TiAl5 in Amm2 | SCAN | density of states within about 0.2 eV of the Fermi energy 0.528 states/eV per atom